Calculated properties

Formula  System  Functional  Remark  Zero-point correction to the forward barrier (with hydrogen) [eV]  Zero-point correction to the forward barrier (with deuterium) [eV]  Zero-point correction to the reverse barrier (with hydrogen) [eV]  Zero-point correction to the reverse barrier (with deuterium) [eV]  Zero-point correction to the reaction energy (with hydrogen) [eV]  Zero-point correction to the reaction energy (with deuterium) [eV]
O vacancy near the amorphous SiO2/amorphous InGaZnO4 interface (model 2)  0.5 Å into the amorphous InGaZnO4 from interface 2, total charge +2, reaction: H in the O vacancy + H on a nearby anion → the vacancy + H2  r2SCAN  one path at one site in one model; an end point may not be fully relaxed; more than one step, with one saddle converged; only H's modes are counted; not checked against measurements  -0.163  -0.116  -0.001  -0.001  -0.162  -0.115